Computed values

When the antiphase boundary on (110) in GaAs (F-43m) (after sliding sideways from the ideal structure, with 2×10²⁰ free holes per cm³) is calculated with PBEsol on r2SCAN geometries (remark: not checked against measurements), the fault energy per unit area is 402 mJ/m².
When the (111) coherent twin boundary in GaP (gallium(III) phosphide) (F-43m, #216) (a rotation twin) is calculated with DFT (r2SCAN) (remark: not checked against measurements), the fault energy per unit area is 21.1 mJ/m² and the unrelaxed fault energy is 22.1 mJ/m².
We ran PBEsol on r2SCAN geometries on the (111) coherent twin boundary in Ge (germanium) (Fd-3m, #227) (remark: not checked against measurements) and found that its fault energy per unit area is 31.3 mJ/m².
When the inversion domain boundary of the type IDB* on (10-10) in InP (P63mc) is calculated with PBEsol on r2SCAN geometries (remark: not checked against measurements), the fault energy per unit area is 169 mJ/m².
When the intrinsic SF on (111) in BN (boron nitride) (F-43m, #216) is calculated with HSE06 on r2SCAN geometries, the fault energy per unit area is 209 mJ/m².
When the stacking fault (5,2) on (0001) in SiC (P63mc) (4H polytype, Zhdanov numbers counted towards the Si face) is calculated with LDA on r2SCAN geometries (remark: not checked against measurements), the fault energy per unit area is 13.0 mJ/m².
When the coherent twin boundary on (112) in Mo (Im-3m) (under 3% tensile strain along the plane's normal, counting the work against that constant stress) is calculated with DFT (r2SCAN) (remark: not checked against measurements), the fault energy per unit area is 548 mJ/m².
When the antiphase boundary on (110) in IrAl (Pm-3m) (with a shift of 1/2[1-11], after sliding sideways from the ideal structure, under 2% tensile biaxial strain in the plane) is calculated with LDA on r2SCAN geometries (remark: the same calculation in r2SCAN missed its lab check), the fault energy per unit area is 587 mJ/m².
When the (0001) intrinsic stacking fault with ...ABABCBCB... stacking in Ti (titanium) (P6_3/mmc, #194) (under 3% compressive strain along the plane's normal, counting the work against that constant stress) is calculated with RPBE on r2SCAN geometries (remark: not checked against measurements), the fault energy per unit area is 188 mJ/m².
When the extrinsic stacking fault on (111) in CdTe (F-43m) is calculated with LDA on r2SCAN geometries (remark: not checked against measurements), the fault energy per unit area is 14.3 mJ/m².
We ran HSE06 on r2SCAN geometries on the hexagonal stacking inclusion, four layers thick, on (111) in BAs (boron arsenide) (F-43m, #216) (both faces together) (remark: not checked against measurements) and found that its fault energy per unit area is 129 mJ/m².
We ran LDA on r2SCAN geometries on the I2 stacking fault on (0001) in Zr (zirconium) (P6_3/mmc, #194) (under 3% tensile strain along the plane's normal, counting the work against that constant stress) (remark: not checked against measurements) and found that its fault energy per unit area is 190 mJ/m².